Calculated properties

We ran r2SCAN+rVV10 on trigonal Na6LiSc14As7S14 [P-3] and found that its mass density is 3.47 g/cm^3, its E_compound − E_competing phases is 16 meV/atom and its atomisation energy per atom is 5.02 eV per atom.

When trigonal Y6C2O2N [P-3m1] is calculated with r2SCAN meta-GGA, the mass density is 5.39 g/cm^3, the E_compound − E_competing phases is 31 meV/atom, the atomisation energy per atom is 6.35 eV per atom and the DOS at the Fermi level is 0.22 per eV per atom.